Simulation summary

crystal & system & functional & forming H–F bond length [Å] & Mayer bond order of the forming H-F bond \\
\hline
TS(SiF4 + SiH4 → SiH3SiF3 + HF, gas-phase silylation) & singlet pathway & ωB97X-D3(BJ) & 1.17 & 0.42 \\
TS of the protolysis SiF4(g) + HCl(g) → SiClF3(g) + HF(g) & singlet pathway & ωB97X-D3(BJ) & 1.25 & 0.32 \\